First-principles data

the calcium lanthanum selenide CaLa₂Se₄ (P2/m) was studied in r2SCAN+D4, where its calculated widest gap near the Fermi level equals 1.664 eV and its calculated gap between filled and empty levels equals 1.664 eV.
Pb substituting for Sn in SnS2 (I41/amd) (1 in 8) was studied in WC, where its calculated widest gap near the Fermi level equals 0.444 eV and its calculated gap between filled and empty levels equals 0.444 eV. Measurements on undoped SnS2 (berndtite, P-3m1) find a band gap of 2.1 eV.
the magnesium scandium tin nitride MgSc₆SnN₈ (P4̄2m) was studied in GW (G0W0 from r2SCAN), where its calculated widest gap near the Fermi level equals 3.011 eV and its calculated gap between filled and empty levels equals 3.011 eV.
Within HSE06, GaAl4As3Sb2 (I-4m2) is found to have a calculated widest gap near the Fermi level of 1.528 eV and a calculated gap between filled and empty levels of 1.528 eV.
Within PBEsol, the neutral Sn vacancy in calcium copper tin oxide CaCu₃Sn₄O₁₂ (Im3̄) (40-atom cell) is found to have a calculated widest gap near the Fermi level of 0.758 eV and a calculated gap between filled and empty levels of 0.000 eV.
Within r2SCAN, a Ge-on-Si substitution in barium thiosilicate (Ama2) (1 in 4) is found to have a calculated widest gap near the Fermi level of 3.291 eV and a calculated gap between filled and empty levels of 3.291 eV.
A neutral I antisite on the Cl site (site 2 of 3) in ordered BeCl₁.₅I₀.₅ (Cm) (36-atom cell) was studied in r2SCAN, where its calculated widest gap near the Fermi level equals 5.605 eV and its calculated gap between filled and empty levels equals 5.605 eV.
Within r2SCAN, a Si-on-Sb substitution (8-fold site) in rubidium antimonide RbSb (P2₁/c) (1 in 16) is found to have a calculated widest gap near the Fermi level of 0.520 eV and a calculated gap between filled and empty levels of 0.520 eV. Measurements on undoped RbSb (P212121) find a band gap of 0.88 eV.